Computed values

Sn2Ge3Si3 (R3m) by SCAN -> density of states within about 0.2 eV of the Fermi level 0.032 states/eV per atom
GaAuS2 (P3m1), in the InGaS2 lattice by r2SCAN+D3(BJ) -> density of states within about 0.2 eV of the Fermi level 0.544 states/eV per atom
SnIn6 (C2/m), (001)-plane biaxial strain: +1.5%, cell clamped out of plane by SCAN (remark: doubtful: the k-mesh, or the interpolation on it, may be too coarse) -> density of states within about 0.2 eV of the Fermi level 0.422 states/eV per atom
GaHF (F-43m), at a pressure of 12 GPa by DFT-LDA -> density of states within about 0.2 eV of the Fermi level 0.509 states/eV per atom, mean Fermi velocity 3.264 10⁵ m/s
ReSTe (R3m), (0001)-plane biaxial strain: +2%, cell clamped out of plane by r2SCAN+D3(BJ) -> density of states within about 0.2 eV of the Fermi level 0.886 states/eV per atom, mean Fermi velocity 2.543 10⁵ m/s, energy relative to the unstrained cell 6.837 meV/atom, mean in-plane stress, positive in tension 2.267 GPa
Bi2NiAu (P-3m1), in the PdNiBi2 lattice by vdW-DF-C09 -> density of states within about 0.2 eV of the Fermi level 0.422 states/eV per atom, mean Fermi velocity 6.892 10⁵ m/s
SrWO2Se (P4/mmm) by DFT (r2SCAN) -> density of states within about 0.2 eV of the Fermi level 0.515 states/eV per atom
NiPtCo2Si4 (Pm), ε_biax = +2% in the (010) plane by DFT (PBEsol) -> density of states within about 0.2 eV of the Fermi level 0.336 states/eV per atom, energy relative to the unstrained cell 4.207 meV/atom, mean in-plane stress, positive in tension 2.580 GPa
GaInNi4Mn2 (R-3m) by DFT-LDA -> density of states within about 0.2 eV of the Fermi level 0.671 states/eV per atom, spin polarisation near the Fermi level -25.90 %, largest spin moment on one atom 3.162 μB
FeSi (Fm-3m) by DFT-LDA (remark: not the ground state) -> density of states within about 0.2 eV of the Fermi level 0.783 states/eV per atom, mean Fermi velocity 2.085 10⁵ m/s, largest spin moment on one atom 0.000 μB
tetragonal CsO2, (001)-plane biaxial strain: +2%, cell clamped out of plane by DFT (PBEsol) -> density of states within about 0.2 eV of the Fermi level 2.209 states/eV per atom, mean Fermi velocity 0.991 10⁵ m/s, energy relative to the unstrained cell 2.924 meV/atom, mean in-plane stress, positive in tension 0.973 GPa
SnGaB2 (R-3m), at a pressure of 7.5 GPa by LDA (VWN) -> density of states within about 0.2 eV of the Fermi level 0.371 states/eV per atom, mean Fermi velocity 11.85 10⁵ m/s
Li2AsCl (P-6m2) by DFT (PBEsol) -> density of states within about 0.2 eV of the Fermi level 0.094 states/eV per atom
HfRu2NiSi4 (Pm), +1% uniaxial strain along [001], other dimensions held by DFT (PBEsol) -> density of states within about 0.2 eV of the Fermi level 0.335 states/eV per atom, energy relative to the unstrained cell 1.290 meV/atom, uniaxial stress, positive in tension 3.099 GPa
PtRhMo2 (Pmm2), ε_biax = +1.6% in the (100) plane by RPBE -> density of states within about 0.2 eV of the Fermi level 0.922 states/eV per atom
SrBaSi4 (P2/m), ε_biax = +0.75% in the (010) plane by DFT (PBEsol) -> density of states within about 0.2 eV of the Fermi level 0.273 states/eV per atom, energy relative to the unstrained cell 0.814 meV/atom, mean in-plane stress, positive in tension 0.818 GPa
HfZr2TaN4 (P4mm), on the lattice of HfZr2VN4 by LAK -> density of states within about 0.2 eV of the Fermi level 0.322 states/eV per atom
MoN (P6_3mc) by r2SCAN+rVV10 -> density of states within about 0.2 eV of the Fermi level 0.677 states/eV per atom, mean Fermi velocity 3.963 10⁵ m/s
SnSe2 (P63/mmc) by DFT (PBEsol) -> density of states within about 0.2 eV of the Fermi level 0.416 states/eV per atom
PbCdMg2 (Pmm2), ε_biax = -3% in the (100) plane by DFT (PBE) (remark: doubtful: the k-mesh, or the interpolation on it, may be too coarse) -> density of states within about 0.2 eV of the Fermi level 0.399 states/eV per atom, mean Fermi velocity 9.464 10⁵ m/s
InAg2 (Cm), ε_biax = -2.4% in the (001) plane by DFT (r2SCAN) -> density of states within about 0.2 eV of the Fermi level 0.266 states/eV per atom, energy relative to the unstrained cell 7.793 meV/atom, mean in-plane stress, positive in tension -2.711 GPa
SnPd3 (P-6m2), ε_biax = -1.2% in the (0001) plane by DFT-LDA -> density of states within about 0.2 eV of the Fermi level 0.718 states/eV per atom, mean Fermi velocity 3.841 10⁵ m/s, energy relative to the unstrained cell 2.175 meV/atom, mean in-plane stress, positive in tension -1.751 GPa
AlCuNi (I4mm), ε_biax = +2% in the (100) plane by LDA (VWN) -> density of states within about 0.2 eV of the Fermi level 0.446 states/eV per atom, mean Fermi velocity 6.362 10⁵ m/s
InCuTe2 (R3m), (0001)-plane biaxial strain: +1.6%, cell clamped out of plane by DFT (PBEsol) -> density of states within about 0.2 eV of the Fermi level 0.137 states/eV per atom, energy relative to the unstrained cell 4.787 meV/atom, mean in-plane stress, positive in tension 1.732 GPa, mean Fermi velocity 3.906 10⁵ m/s